{"compound": "AlH2(CH3) adsorbed on Al-terminated Ni2Al3(10-11)", "method": "r²SCAN+rVV10//rev-vdW-DF2", "remark": "the same calculation in rev-vdW-DF2 missed its lab check on binding energies", "harmonic-oscillator adsorption free energy at 10 Pa, 200 °C [eV]": -1.32, "harmonic-oscillator adsorption free energy at 10 Pa, 300 °C [eV]": -1.07, "harmonic-oscillator adsorption free energy at 10 Pa, 400 °C [eV]": -0.81}